{"compound": "cubic AgAuZn2", "space_group": "Fm-3m, cubic", "expt.": "a = 6.296 Å (L2_1 Cu2MnAl type, slow cooled to room temperature)", "method": "r2SCAN", "lattice parameter a [Å]": 6.284}
{"compound": "hydroxyl-covered monoclinic HfO2(-111) with OH densities of 2.3 nm⁻² (terminal) and 2.3 nm⁻² (bridging)", "system": "Cl atom (bonded to Hf of the surface) of reacted SOCl2 (split into ClOS (on Hf and O) and Cl (on Hf)), adsorbed at an areal density of 0.76/nm²", "method": "r²SCAN ΔSCF on r²SCAN+rVV10 geometries", "remark": "not checked against measurements; other products may be lower", "Cl 2p3/2 core-level shift (CLS) from the line of Cl bound to S in gas-phase SOCl2 [eV]": -3.23, "initial-state contribution to the chlorine 2p3/2 chemical shift from chlorine bonded to sulfur in SOCl2 vapour [eV]": -2.24, "final-state effect on the Cl 2p3/2 core-electron binding energy shift from Cl bonded to S in gaseous SOCl2 [eV]": -0.99}
{"compound": "amorphous Si3N4 with 4.3 NH2 and 4.3 NH per nm²", "system": "reaction N-[C4H8O]* + Hf(NMe2)4 → N-Hf(NMe2)3* + [C4H8O]NMe2* (Hf(NMe2)4 = tetrakis(dimethylamido)hafnium) at a full inhibitor layer of butanal (bound by butanal → C4H8O*; 0.9 per nm²), 1.16 nm² cell", "method": "rev-vdW-DF2//r²SCAN+rVV10", "remark": "not checked against measurements; its edge-sharing tetrahedra may be unusually reactive; one patch of a glass that a learned potential made; the slab has a lower form", "TS energy relative to separated reactants [eV]": 1.31, "activation barrier from the adsorbed state [eV]": 2.16, "reaction energy to the adsorbed products, relative to the separated reactants [eV]": -0.10}
{"compound": "monoclinic HZO (HfZrO4)", "space_group": "Pc, monoclinic", "system": "tungsten replacing hafnium (W_Hf), ordered phase of the alloy, minimum-energy defect configuration at each q", "method": "HSE06", "remark": "the supercell may bias an open shell's anisotropy; not checked against measurements", "lowest eigenvalue of the elastic dipole tensor in charge state 0 (positive for lattice expansion) [eV]": -4.3, "intermediate eigenvalue of the elastic dipole tensor in charge state 0 (positive for lattice expansion) [eV]": -3.3, "highest principal component of the elastic dipole tensor, P_max (charge state 0, positive for expansion of the host) [eV]": -3.0}
{"compound": "SiH3OCH3 adsorbed on the Si-terminated TaSi2(10-12) surface", "method": "optB88-vdW//rev-vdW-DF2", "remark": "the same calculation in rev-vdW-DF2 missed its lab check on binding energies", "free energy of adsorption with harmonic vibrational contributions at 200 °C and 10 Pa [eV]": 0.18, "free energy of adsorption with harmonic vibrational contributions at 300 °C and 10 Pa [eV]": 0.45, "free energy of adsorption with harmonic vibrational contributions at 400 °C and 10 Pa [eV]": 0.71}
{"compound": "gas-phase ligand exchange Rh(C2H4)2Cp + AlCl3 → Rh(C2H4)2Cl + AlCpCl2", "method": "ωB97X-D3(BJ)", "entropy change of the reaction at 298 K and 1 bar [J/(mol K)]": 23.9, "change in zero-point energy on reaction [kJ mol⁻¹]": -1.4}
{"compound": "anatase titanium dioxide", "space_group": "I41/amd, tetragonal", "system": "complex formed by nitrogen replacing oxygen and an interstitial hydrogen atom (N_O–H_i), charge 0, atom: Ti with 5 O at 1.89 to 2.01 Å, 1 N at 2.00 Å and 1 H at 2.38 Å, 2.0 Å from the defect", "method": "PBEsol ΔSCF on r²SCAN geometries", "remark": "such values missed their lab check, which had only other elements", "Ti 2p BE shift vs. pristine crystal [eV]": -0.30}
{"compound": "amorphous multicomponent oxide with In, Ga and Zn cations in a mole ratio of 4:2:3", "system": "O atom (bonded to 2 In and 2 Zn; 3.33 Å from the defect) at an O vacancy (charge 0; the missing O was bonded to 2 In and 2 Zn; nearest metals In at 1.7 Å, In at 2.2 Å, Zn at 2.2 Å, Zn at 2.6 Å and In at 3.4 Å)", "method": "r2SCAN", "remark": "such values missed their lab check; a learned potential made the glass; the sign means little, as η is near 1", "C_Q(¹⁷O) [MHz]": -0.59, "electric field gradient asymmetry parameter": 0.91}
{"compound": "the reaction AlClF2* → AlClF* + F* on Al-terminated γ-TiAl(110)", "method": "rev-vdW-DF2", "remark": "this method missed its lab check", "Ea from the adsorbed reactant [eV]": 0.69, "TS energy vs. gas-phase reactant [eV]": -1.52}
{"compound": "cubic gallium arsenide (GaAs)", "space_group": "F-43m, cubic", "system": "tensile loading in the [100] direction, uniaxial stress state", "method": "r2SCAN", "remark": "this method missed its lab check", "tensile σ_ideal (first true-stress peak) [GPa]": 21.0, "ideal strength to Young's modulus ratio": 0.243}
{"compound": "TaCl5 adsorbed on α-cristobalite SiO2(101) with 4.9 Si-CH3 per nm²", "system": "coverage 0.61 per nm², intact", "method": "r²SCAN+rVV10", "remark": "not checked against measurements", "Ead (negative values indicate attraction to the surface) [eV]": -0.36}
{"compound": "amorphous multicomponent oxide with In, Ga and Zn cations in a mole ratio of 2:1:1", "system": "O atom (bonded to 2 In, 1 Ga and 1 Zn; 3.27 Å from the defect) at an O vacancy (charge 0; the missing O was bonded to 2 In, 1 Ga and 1 Zn; nearest metals Zn at 1.4 Å, In at 2.3 Å, In at 2.4 Å, Ga at 2.4 Å and Zn at 3.5 Å)", "method": "r2SCAN", "remark": "not checked against measurements; a learned potential made the glass; it may ionize in a larger cell; with the core hole its sign may differ", "initial-state O 1s core-level shift (CLS) from the mean O binding energy in the defect-free film [eV]": 0.42, "O 1s binding energy shift without final-state effects, relative to the same atom in the absence of the defect [eV]": 0.18}